Calculations on a Br-for-Te substitution (Br_Te) (site 5 of 10) in Ta4WTe10 [Cm] (1 out of 30) with rVV10 yield a ΔE_sub of -0.97 eV.
With SevenNet-l3i5 (machine-learned potential), we obtain for a neutral F vacancy (V_F) in PbBiO2F [P2_1/m] (30-atom cell, chemical potentials of the pure elements) a ΔE_f of 3.86 eV.
With rVV10, we obtain for a neutral In vacancy (site 4 of 4) in In4Ga4S3Se5 [P3m1] (48-atom cell) a computed electronic gap between occupied and empty levels of 0.000 eV.
Calculations on a Mo-for-Sc substitution (Mo_Sc) in Sc2AsSe [P6_3/mmc] (1 out of 16) with PBEsol+DMFT yield a maximum long-time d-shell magnetic moment in the paramagnetic phase of 0.202 Bohr magnetons and a max. d-shell μ_inst of 1.782 Bohr magnetons.
With HSE03, we obtain for TiTa [P4/mmm] a density of states within about 0.2 eV of the Fermi energy of 1.517 states/eV per atom.
Calculations on a Cd-for-Bi substitution (Cd_Bi) in Sc4C2Bi [R-3m] (1 out of 4) with r²SCAN+SOC (remark: doubtful: it includes the strain energy of another functional's geometry) yield a ΔE_sub of 0.61 eV.
With PET-OMat-S (machine-learned potential), we obtain for a Cd-for-Ag substitution (Cd_Ag) in RbAgZnSe2 [C2/m] (1 out of 6) a ΔE_sub of 0.30 eV.
With HSE, we obtain for the (11-20) surface of Nb4AuAlC2 [P-6m2] (4.7 Å film) a work function of 3.78 eV.
With r²SCAN+D3(BJ), we obtain for a P-for-Hg substitution (P_Hg) in stannite-type Cu2HgGeS4 (1 out of 4) a ΔE_sub of 2.09 eV.
With LDA, we obtain for the (11-20) surface plane of CdSnS2 [P6_3mc] (thickness t = 6.0 Å) (remark: doubtful: it includes the strain energy of another functional's geometry) a surface formation energy of 0.45 J m-2.
Calculations on Y2Pd2In [P4/mbm] with HISS yield a computed E_g of 0.00 eV.
With r²SCAN, we obtain for P substituting for C (site 2 of 2) in W4C3 [I4/mmm] (1 in 15) a ΔE_sub of 1.76 eV.
Calculations on the (001) surface plane of SrPS4 [P-1] (thickness t = 14.9 Å) with GGA-PBEsol yield an EA of 3.78 eV.
Calculations on Sb substituting for Ca in CaMoO3 [Pnma] (25% Sb) with rev-vdW-DF2+U yield a density of states within about 0.4 eV of the Fermi energy of 0.191 states/eV per atom.
With r²SCAN+rVV10, we obtain for an atomically thin sheet of Mn3PtS8 [R-3m] (N = 2 layers) a hole conductivity effective mass (directional harmonic mean) of 0.702 m_e and a largest local magnetic moment (spin contribution) of 3.128 Bohr magnetons.
Calculations on La5IrGa2 [Pbam] with GGA-PBEsol yield a lowest ω_opt(Γ) (< 0 if imaginary) of 28.55 cm⁻¹.
With GGA-PBEsol, we obtain for the (010) surface of WPt5 [Cmmm] (11.7 Å film) a work function of 5.23 eV.
Calculations on the (11-20) surface plane of Mg2Cd2S3Te [P3m1] (thickness t = 4.2 Å) with r²SCAN+D3(BJ) yield an ionization potential of 6.28 eV.
Calculations on a Cd-for-Na substitution (Cd_Na) in KNaSmTaO5 [P4/nmm] (1 out of 4) with GGA-PBEsol yield a net μ_spin per cell of 21 Bohr magnetons and a largest local magnetic moment (spin contribution) of 5.137 Bohr magnetons.
Calculations on a Mn-for-Ir substitution (Mn_Ir) in iridium monoboride [Cmcm] (1 out of 16) with PET-OMat-S (machine-learned potential) yield a ΔE_sub of 0.78 eV.
Calculations on the (100) surface plane of BaMgAu2Ga [I-4m2] (thickness t = 6.6 Å) with HSE yield a computed E_g of 0.00 eV.
Calculations on the (100) surface plane of Sr2Cu2Zn [Immm] (thickness t = 6.3 Å) with LDA (remark: doubtful: it includes the strain energy of another functional's geometry) yield a surface formation energy of 0.83 J m-2.
With HSE, we obtain for a (110) surface slab of TiRu2Ni3Al4 (≈8 Å thick, Al → Si substitution at the outermost Al sites) a density of states within about 0.2 eV of the Fermi energy of 0.410 states/eV per atom.
Calculations on an atomically thin sheet of SbS2 [C2/m] (N = 2 layers) with r²SCAN+D3(BJ) yield a cleavage energy E_cl of 0.42 J m-2.
With r²SCAN+rVV10, we obtain for LaH2I [R-3m] an electron effective mass m* of 1.85 m_e.
Calculations on an atomically thin sheet of Pb3CdSSe3 with HISS (remark: doubtful) yield an EA of 3.20 eV.
With GGA-PBEsol, we obtain for a Ta-for-Sn substitution (Ta_Sn) in Ruddlesden–Popper Ba3Sn2O7 (1 out of 4) a ΔE_sub of -3.37 eV.
Calculations on an In-for-Al substitution (In_Al) in a sheet of AlAsSiS (1 out of 12) with r²SCAN+D3(BJ)-ATM yield a ΔE_sub of 0.71 eV.
With DD-RSH-CAM, we obtain for a Sb-for-S substitution (Sb_S) (site 3 of 3) in Ag2SiS3 [P2_1/c] (1 out of 12) a computed electronic gap between occupied and empty levels of 1.233 eV, a net μ_spin per cell of 1 Bohr magnetons and a largest local magnetic moment (spin contribution) of 0.241 Bohr magnetons.
Calculations on the (010) surface plane of Nb4Ni [Fmmm] (thickness t = 4.3 Å) with r²SCAN yield a density of states within about 0.2 eV of the Fermi energy of 1.178 states/eV per atom.
With HSE, we obtain for a Pb-for-Y substitution (Pb_Y) in YAlN2 [Pna2_1] (1 out of 8) a cell parameter a of 5.926 Å, a b-axis length of 6.989 Å, a unit-cell parameter c of 5.300 Å, a ⟨d_NN⟩ (dopant site, 4-fold coordination) of 2.362 Å and a per-atom volume change ΔV/V_0 of 0.585 %.
Calculations on the (100) surface plane of MgZn4S4Se [Imm2] (thickness t = 7.7 Å) with HSEsol yield an EA of 3.29 eV.